DFT results

hybrid DFT (HSE06) predicts that a (010)-oriented surface of Bi2FInO4 (C2/m) (d_slab = 6.8 Å) has an ionisation energy of 6.74 eV.
DFT (r2SCAN) predicts that a substitutional Lu impurity at the Yb site in HgYb (Pm-3m) (sublattice concentration 1/16) has a substitution energy of 0.23 eV.
DFT (r2SCAN) gives a (001)-oriented surface of AsTi2 (I4/mmm) (d_slab = 14.1 Å) an avg. NN distance rNN of 2.606 Å, a distance between the top and bottom atomic planes of the slab of 11.53 Å and a shortest interatomic distance of 2.597 Å.
optB88-vdW predicts that a (100)-oriented surface of AuSb4Sn5 (I4/mmm) (d_slab = 6.4 Å) has an E_vac − EF of 4.56 eV.